Computed values

The B_Si–Y_Hf center in zircon-type hafnium orthosilicate (charge -1, spin 1/2, about Cs symmetry, nucleus: Hf with 8 O at 2.06 to 2.45 Å, 2.2 Å from the atom with the most spin) was studied in DFT-HSE06 (remark: the isotropic part lacks core polarization), where its smallest-magnitude principal value of the ¹⁷⁷Hf hyperfine tensor equals -32.6 MHz, its ¹⁷⁷Hf principal hyperfine coupling constant (middle by magnitude) equals -39.4 MHz and its hafnium-177 hyperfine interaction tensor eigenvalue farthest from zero equals -43.4 MHz.
Within G0W0@ωB97X-D3(BJ)//ωB97X-D3(BJ), gaseous In(C5Me5)Me (name: methyl(pentamethylcyclopentadienyl)indium) (remark: not checked against measurements) is found to have an electron binding energy of occupied level 1, numbered downward from the highest with degenerate levels taken together of 6.1 eV, an electron binding energy of occupied level 2, numbered downward from the highest with degenerate levels taken together of 7.5 eV, an electron binding energy of occupied level 3, numbered downward from the highest with degenerate levels taken together of 8.1 eV, an electron binding energy of occupied level 4, numbered downward from the highest with degenerate levels taken together of 9.5 eV, an electron binding energy of occupied level 5, numbered downward from the highest with degenerate levels taken together of 10.4 eV and an electron binding energy of occupied level 6, numbered downward from the highest with degenerate levels taken together of 11.4 eV.
isolated Sn(ads) at step B (triangular microfacet) of Ir(111) was studied in RPBE, where its ΔE(terrace → step foot) equals -0.571 eV.
Within DFT-HSE06, Hf on Al's site next to S on N's site in wurtzite AlN in P63mc (charge 0, spin 1, about C3v symmetry, nucleus: Al with 3 N at 1.85 to 1.87 Å and 1 S at 2.19 Å, 3.76 Å from the atom with the most spin, mean of 3 alike) (remark: the isotropic part lacks core polarization) is found to have a smallest-magnitude principal value of the ²⁷Al hyperfine tensor of 23.1 MHz, an intermediate-magnitude principal value of the ²⁷Al hyperfine tensor of 23.4 MHz and an aluminum-27 A-tensor principal value with the largest magnitude of 29.1 MHz.
Within r2SCAN+rVV10//rev-vdW-DF2, the reaction AlH* → Al* + H* on Al-terminated NiAl(100) (remark: this method puts whole depositions too far uphill) is found to have a ΔrE for separately adsorbed species of -0.34 eV.
Within PBEsol on r2SCAN+rVV10 geometries, ferroelectric orthorhombic (Pca2_1) Hf₀.₅Zr₀.₅O₂(001) sandwiched between RuAl(110) electrodes under short-circuit conditions (8 cation planes thick, ordered alloy, CsCl-type RuAl strained to fit the film, abrupt single-domain model, polarization counted from cubic fluorite, with 1/2 O added for each outermost cation at its top interface, polarized away from the top interface) (remark: not checked against measurements) is found to have an out-of-plane electric field in the film (negative when opposite to the polarization) of 0.3 MV/cm.
the reaction TaI5* → TaI4* + I* on Si-terminated TaSi2(10-12) precovered with 11.8 Si per nm² (1.53 nm² cell) was studied in rev-vdW-DF2 (remark: this method missed its lab check on clean surfaces' barriers; the saddle has no imaginary mode on a rigid slab), where its TS energy vs. gas-phase reactant equals -2.11 eV.
Within DFT-HSE06, the S_Si–Zn_Si center in diamond cubic silicon in Fd3̄m (charge +1, spin 1/2, about Cs symmetry, nucleus: Si with 4 Si at 2.35 to 2.36 Å, 3.81 Å from the atom with the most spin, mean of 2 alike, the higher in isotropic coupling's size of 2 such) (remark: probably depends on the cell's size) is found to have a Voronoi spin population of the atom of 0.019 electrons, a Ns↑ − Ns↓ in the atom's PAW sphere of 0.001 electrons and an integrated p spin density inside the atomic PAW sphere of 0.009 electrons.
TaI₅(ads) → TaI₄(ads) + I(ads) on Al₃Ta(110) (Al termination, Al precoverage 17.2 nm⁻²) (1.4 nm² cell) was studied in harmonic transition-state theory on rev-vdW-DF2 (remark: this method missed its lab check on clean surfaces' barriers; the surface itself rearranges; may be too fast, as any rise to the separated fragments isn't counted), where its log10(kf/s⁻¹) at 200 °C equals 10.4, its log10(kf/s⁻¹) at 300 °C equals 10.8 and its log10(kf/s⁻¹) at 400 °C equals 11.0.
Within transition-state theory with Eckart tunneling on ωB97M-V//ωB97X-D3(BJ), the gas-phase protolysis MoH2Cp2 + HBr → MoHCp2Br + H2 (remark: this method missed its lab check on rates) is found to have a log10 rate constant (cm3 molecule-1 s-1, 100 °C, high-P limit) of -24.8, a log10 rate constant (cm3 molecule-1 s-1, 200 °C, high-P limit) of -22.3, a log10 rate constant (cm3 molecule-1 s-1, 300 °C, high-P limit) of -20.6 and a log10 rate constant (cm3 molecule-1 s-1, 400 °C, high-P limit) of -19.4.
an anti-aligned MgBr₂-on-GaSe bilayer in the AbbA AcB registry (sites lettered from the bottom, anions in capitals, strained to a common lattice) was studied in rev-vdW-DF2 (remark: not checked against measurements; sensitive to the choice of valence shells), where its E − E(AbbA BaC) equals 54.61 meV per unit cell and its vdW gap d_vdW (atomic plane to atomic plane) equals 3.862 Å.
Within DFT-r2SCAN, substitutional P on the Si site at a pure-edge threading dislocation (b = a) in hexagonal silicon carbide in P6₃mc (4H polytype, Burgers vector 1/3⟨11-20⟩, line along [0001], glide plane (1-100), lowest core structure found, one defect per 10.1 Å of line) is found to have a distance between phosphorus and its closest atom in the bulk, charge +1 of 1.82 Å and a q_Löwdin(P), bulk, defect charge +1 of 1.30 e.
Within r2SCAN ΔSCF on r2SCAN+rVV10 geometries, an N atom (in C6H16NSi; bonded to 2 C and Si) of reacted SiH3(NiPr2) (split into C6H16NSi (on O) and H (on Zn)) on hydroxylated wurtzite ZnO(0001) surface with 5.6 OH per nm² in bridge sites (coverage 0.92 per nm²) (remark: its lab check passed, but had no case like this; the slab has an unscreened polarization field; the slab's own field lowers the top's lines by roughly 0.2 eV against the substrate's; other products may be lower) is found to have a binding energy Eb of the nitrogen 1s level with respect to the vacuum level of the surface without adsorbates (calibrated to one measured line) of 401.59 eV.
The Te_P–V_P center in zinc-blende gallium(III) phosphide in F4̄3m (charge +2, atom: P with 4 Ga at 2.31 to 2.39 Å, 3.8 Å from the defect) was studied in r2SCAN ΔSCF (remark: such values missed their lab check, which had only other elements; one k-point can split like atoms by about 0.3 eV), where its change in phosphorus 2p binding energy from its perfect-crystal value equals 0.76 eV, its initial-state term of ΔEB(P 2p) (defective minus perfect crystal) equals 0.79 eV and its final-state contribution to the P 2p core-level shift relative to the perfect crystal equals -0.03 eV.
Within DD-RSH-CAM, K_Li in ferroelectric LN in R3c is found to have a shortest K–O separation, defect charge +4 of 2.47 Å, a K displacement from the ideal lattice site, charge state +4 of 0.55 Å, a shortest K–O separation, defect charge 0 of 2.33 Å and a K displacement from the ideal lattice site, charge state 0 of 0.47 Å.
Within r2SCAN+rVV10, the reaction In-O-H* + SiH3(NiPr2) → In-O-SiH3* + HNiPr2 (next cycle's ligand exchange; following O-H* + InMe3 → O-InMe2* + CH4 and then O-InMe2* + H2O → O-InMe(OH)* + CH4 and then O-InMe(OH)* + H2O → O-In(OH)2* + CH4; the grafted In is bonded to one O and one OH of the surface) on α-cristobalite SiO2(101) with 4.9 single silanols per nm² (1.63 nm² cell) (remark: not checked against measurements; the starting surface has a lower form) is found to have an E(pre-reaction complex) − E(surface) − E(gas-phase reactant) of -0.61 eV.
Within DFT-r2SCAN, single-layer SnS-type Pb₂STe with upper Pb/S and lower Pb/Te atoms (uniform polarization reversal at fixed lattice) (remark: not checked against measurements) is found to have an E_barrier (polarization switching) of 52.29 meV per 4-atom cell.
Within ωB97M-V//r2SCAN+rVV10, SF6 adsorbed on bare rutile SnO2(110) (coverage 0.78 per nm², intact) (remark: not checked against measurements; depends on the slab's thickness) is found to have an E_ads (negative for stable adsorption) of -0.55 eV.
the aqueous oxidation of the Si-Ge bond of Si(OH)F2-GeH3 (a cluster model of SiGe) by H2O2 (3 further explicit waters, etchant at 1 mol/L, multistep oxidation) was studied in ωB97M-V/SMD//B3LYP-D4 (remark: this method missed its lab check; ωB97M-V's barriers for Ge and SiGe are far above those from measured etch rates), where its maximum Gibbs energy rise from the reactants or any minimum to a later transition state at 25 °C equals 69.7 kJ/mol, its decadic logarithm of the Eyring–Polanyi rate per bond in s⁻¹ at 25 °C with etchant at 1 mol dm⁻³ equals 0.6 and its Eyring log(k2/M⁻¹ s⁻¹) per bond at 25 °C and infinite dilution equals 0.6.
Within DFT-r2SCAN, bcc W symmetric tilt Σ9 (221)/[11̄0] GB with O solute (one solute atom per 0.90 nm²) (remark: not checked against measurements) is found to have a surface binding energy of the solute relative to an interstitial site in bulk W, negative for binding, at the most stable site on either fracture surface of -5.33 eV.
The Oᵢ–V_Al center in tetragonal titanium trialuminide in I4/mmm (vacancy on the 2b Al site, in a hole beside the vacant site, D022 structure) was studied in RPBE + defect scattering theory (remark: not checked against measurements), where its isotropic average of the dilute-limit defect resistivity per at.% equals 19.8 μΩ cm per at.%.
Within harmonic transition-state theory on optB88-vdW//rev-vdW-DF2, the reaction SiCl2* → SiCl* + Cl* on Si-terminated CoSi2(111) precovered with 10.8 O per nm² (1.12 nm² cell) (remark: the same calculation in rev-vdW-DF2 missed its lab check on clean surfaces' barriers; the surface itself rearranges; the layer rearranges into a lower form than its reference; an adsorbed state may be short-lived; the layer has a lower arrangement that the search missed; may include a further rebuilding of the surface; only an estimate, as no saddle converged; may be too fast, as any rise to the separated fragments isn't counted) is found to have a log₁₀(k_−1/s⁻¹), reverse step, per site with θ = 1 for each reacting adsorbate, T = 300 °C of 2.7.
the reactant complex of the gas-phase protolysis Pt(CH3)Cp(OH)2 + H2O → PtCp(OH)3 + CH4 (singlet) was studied in ωB97X-D3(BJ), where its H-C internuclear distance for the bond formed in going from reactants to products equals 4.09 Å and its H-C Mayer bond order (bond formed by the reaction) equals 0.00.
the surface reaction Ir(CO)* ⟶ Ir* + CO* over Si-terminated IrSi (011) (b < a < c) bearing 15.3 Si per nm² of precoverage (1.57 nm² cell) was studied in rev-vdW-DF2 (remark: this method missed its lab check on clean surfaces' barriers; the surface itself rearranges; the layer rearranges into a lower form than its reference; an adsorbed state may be short-lived; the barrier may be far too high, as the path may not begin at the reactant's lowest pose; the layer is metastable; only an estimate, as no saddle converged), where its transition-state energy relative to the adsorbed reactant equals 0.49 eV.